Simulation summary

Within r²SCAN ΔSCF on HSE06 geometries, a Ge atom (bonded to 4 O at 1.72 to 1.74 Å; 5.6 Å into the amorphous GeO2 from the interface) in a stack of GeO2 on Ge(110) (remark: atoms' shifts narrowly missed their lab check; one small model of the interface; includes this model's interface dipole) is found to have a Ge 2p binding energy shift relative to the average inside the Ge layer of 2.09 eV.

The reaction HF(g) → HF(surface, split or whole) on rearranged form of fluorinated rutile TiO2(110), with terminal F and bridging F, after adsorbing 0.9 HF per nm² (1.15 nm² cell) was studied in r²SCAN+rVV10 (remark: not checked against measurements; sensitive to the slab's thickness), where its average reaction energy from zero to this coverage equals -1.06 eV.

An O atom (neighbours Zn at 2.06 Å (which has 4 O), In at 2.09 Å (4 O), In at 2.12 Å (5 O); 2.04 Å from the defect) at an O vacancy (charge +2; the missing O was bonded to 4 In; nearest metals In at 1.8 Å, In at 2.2 Å, In at 2.2 Å, In at 2.8 Å and In at 3.6 Å) in a-InGaZnO (In:Ga:Zn = 5:1:6) was studied in HSE06 ΔSCF on r²SCAN geometries (remark: not checked against measurements; a learned potential made the glass; includes a lasting rearrangement of the glass; without the cell's charged background, about 0.2 eV higher per unit of positive charge), where its E_B(O 1s) − ⟨E_B(O 1s, defect-free film)⟩ equals 0.26 eV.

The reaction O-Hf(NMe2)3* → O-HfH(NMe2)2* + MeN=CH2 (β-hydride elimination; following O-H* + Hf(NMe2)4 → O-Hf(NMe2)3* + HNMe2; the grafted Hf is bonded to two O of the surface) on monoclinic HfO2(-111) with hydroxyl coverages of 2.3 OH/nm² (terminal) and 2.3 OH/nm² (bridging) (1.31 nm² simulation cell) was studied in r²SCAN+rVV10 (remark: the saddle may be that of another motion), where its TS distance between the Hf and H atoms that become bonded equals 1.92 Å, its transition-state interatomic distance of the C–H bond broken in the reaction equals 2.28 Å, its transition-state interatomic distance of the Hf–N bond broken in the reaction equals 2.42 Å and its lower bound on the imaginary frequency of the transition state equals 191 cm⁻¹.

One H2 molecule in amorphous phase of Al3O3N (min.-energy site, 1 cell, d(center–nearest atom) = 2.27 Å in pristine glass, min. contact d(H···O) = 2.07 Å) was studied in r²SCAN+rVV10 (remark: not checked against measurements; a learned potential made the glass; for the intact gas, which may also react with the glass), where its E(host + dissolved gas) − E(host) − E(free gas) equals 0.41 eV and its ZPE correction to E_sol equals 0.17 eV.

the aqueous cleavage of the Si-O bond of Si(OSiH3)F2-OSiH3 (a cluster model of SiO2) by water (helped by NH3) (3 further explicit waters, etchant at 1 mol/L, associative path) was studied in B3LYP-D4/C-PCM (remark: this method missed its lab check), where its G(top) − G(bottom) at 25 °C for the two points that set the ωB97M-V barrier equals 53.6 kJ mol⁻¹.

the gas-phase dissociative electron attachment e⁻ + RhH(OAc)2 → RhH(OAc)⁻ + OAc was studied in ωB97M-V//ωB97X-D3(BJ) (remark: not checked against measurements), where its reaction threshold energy from thermochemistry at 0 K equals 2.37 eV.

samarium-doped HfO2 in the polar Pca2_1 phase, Sm on 18.8% of cation sites with compensating V_O on 4.69% of O sites (fully relaxed Hf26Sm6O61 supercell, one special quasi-random structure) was studied in r²SCAN+rVV10 (remark: the polar phase is strongly distorted), where its average Bader charge of Sm equals 2.21 e, its average Bader charge of Hf equals 2.72 e and its average Bader charge of O equals -1.38 e.